Compound	Case	Method	Remark	Barrier height from the separately adsorbed reactants [eV]
reaction of adsorbed MoO2Br2 with adsorbed Zn to give adsorbed MoO2Br and adsorbed ZnBr on Mo(110) pre-covered with 14.3 Zn atoms per nm²	1.12 nm² cell	rev-vdW-DF2	this method missed its lab check on clean surfaces' barriers; the barrier may be too low, as DFT didn't follow the whole path; DFT didn't follow the whole path	0.38
reaction Ru(tmm)(CO)3* + O* → Ru(tmm)(CO)2* + CO2* on Ru(0001) precovered with 5.0 O per nm²	1.59 nm² cell, tmm: trimethylenemethane	r²SCAN+rVV10//rev-vdW-DF2	the same calculation in rev-vdW-DF2 missed its lab check on clean surfaces' barriers	1.51